Calculated properties

Crystal	Symmetry	Case	Theory	Remark	Result	observed
GaAlN₂	#156	(112̄0) surface, t_film = 9.5 Å	HSE06@PBE	-	calculated E_g (direct) 3.466 eV	-
demicheleite-(Br) (BiSBr)	#62	-	HSE06@PBE	-	calculated widest band gap in the vicinity of the Fermi level 2.636 eV; calculated HOMO-LUMO energy gap ΔE_HL 2.636 eV	optical gap 1.96 eV (optical absorption)
KMgSb	#129	(1 0 0) surface, t_film = 19.4 Å	HSE06@PBE	-	E_vac − E_VBM 3.99 eV	-
MgCuO₃	#148	point defect V_{Mg}[0], 40-atom cell, μ_i = μ_i(pure element)	SCAN	doubtful: it includes the strain energy of another functional's geometry	formation energy E_f 8.50 eV	-
Al₂In₂Sb₃As	#35	-	PBEsol	-	mean bond length at the Al site for 4-fold coordination 2.635 angstrom	-
Zn₅SSe₂Te₂	#160	(112̄0) surface, t_film = 8.3 Å	SevenNet-0 (machine-learned potential)	-	surface formation energy 0.22 J m⁻²	-
MgCuAl₂	#63	(0 0 1) surface, t_film = 3.6 Å	LDA	-	vacuum work function 3.97 eV	-
Hf₂Zr₂S₅Se₃	-	two-dimensional structure	PBE	-	electron affinity (EA) 5.22 eV	-